Compound  Space group  Functional  Result
La6Fe13Sn  I4/mcm  r2SCAN meta-GGA  magnetic moment 0.00 μB/atom
Nb3SeI4Br3  P3m1, #156  r2SCAN+rVV10  electric field gradient V_zz at Nb -9.59 ×10²¹ V/m²; EFG asymmetry parameter η at the Nb site 0.04; magnitude of C_Q(Nb) 74.2 MHz; highest-frequency Nb NQR line 12.4 MHz; electric field gradient V_zz at Se -4.02 ×10²¹ V/m²; EFG asymmetry parameter η at the Se site 0.00
La2ONBr  C2/m, #12  r2SCAN + spin-orbit coupling  valence-band spin-splitting energy 0.00 meV; spin-splitting coefficient α_VB 0.00 eV Å; conduction band spin-splitting energy 0.00 meV; conduction band spin splitting parameter α_c 0.00 eV Å
In2GeTe6  C2/c, #15  r2SCAN+rVV10  average QTAIM atomic volume of In 22.7 Å^3; average QTAIM atomic volume of Ge 19.3 Å^3; average QTAIM atomic volume of Te 43.8 Å^3
BiRh2O5  Pnma, #62  r2SCAN meta-GGA  interband ε_2 averaged over 800–2500 nm 8.8
Rb2MnU2Se6  C2/m, #12  r2SCAN+rVV10  Rb 4p PDOS per atom integrated over occupied states 6.0; Rb 4p-band center vs. E_F (occupied states) -11.78 eV; Mn 3d PDOS per atom integrated over occupied states 5.3; Mn 3d-band center vs. E_F (occupied states) -3.67 eV; U 6d PDOS per atom integrated over occupied states 2.4; U 5f PDOS per atom integrated over occupied states 2.9
KRuH2Cl8  P-1, #2  r2SCAN+rVV10  calculated direct band gap 1.12 eV
Co2Pt  C2/m, #12  r2SCAN meta-GGA  N(E_F) with SOC 0.82 per eV per atom; E_coh with spin-orbit coupling 4.88 eV atom⁻¹
Y3Ru2  I4/mmm, #139  r2SCAN+rVV10  Y 4d PDOS at E_F (states/eV/Y atom) 0.38; Ru 4d PDOS at E_F (states/eV/Ru atom) 0.29
InSnO2F  P4mm  r2SCAN+rVV10  atomic volume 15.2 A^3/atom
AuZn6Ga2  Immm  r2SCAN meta-GGA  maximum ρλ over the transport axes 12.5 ×10⁻¹⁶ Ω m²
Sc5Mg4  I4/mmm, #139  r2SCAN meta-GGA  Mg–Mg nearest-neighbor distance 3.14 angstrom; Sc–Sc nearest-neighbor distance 3.16 angstrom; nearest-neighbour Sc–Mg distance 3.22 angstrom
Ba2CuP2  C2/m  r2SCAN+rVV10  ε_2^inter(3 eV) 10; ε_2^inter(5 eV) 7.4
Ag2CdSnS4  Pmn21, #31  HSE06 hybrid DFT  calculated band gap 1.41 eV
CePtZn  Pnma, #62  r2SCAN meta-GGA  d ln M/d ln V 1.96; bulk modulus −V(∂P/∂V) 84.8 GPa
Ba2YAlSe5  P-1, #2  r2SCAN+rVV10 shifted to the HSE06 gap  long-wavelength refractive index 2.34; electronic contribution to the dielectric constant 5.48; real part of the complex refractive index at 589 nm 2.47; zero-frequency electronic birefringence Δn(0) 0.045; optical anisotropy Δn (589 nm) 0.054; photon energy at which the direct absorption coefficient reaches 1 μm⁻¹ 3.30 eV